First-principles data

Task: estimate the r2SCAN result for an O atom (bonded to 2 Ga and 1 Zn; 3.51 Å from the defect) at an O vacancy (charge +2; the missing O was bonded to 2 Ga and 1 Zn; nearest metals Ga at 1.8 Å, Zn at 2.4 Å, Ga at 2.5 Å, Ga at 3.2 Å and Ga at 3.5 Å) in amorphous Ga-Zn oxide (Ga:Zn = 5:1) (remark: not checked against measurements; a learned potential made the glass; without the cell's charged background, about 0.2 eV higher per unit of positive charge; with the core hole its sign may differ).
Answer: ΔE_B(O 1s, initial state) with respect to the pristine-film O average -0.21 eV and initial-state contribution to the O 1s binding energy shift, referenced to the same atom with no defect present -0.15 eV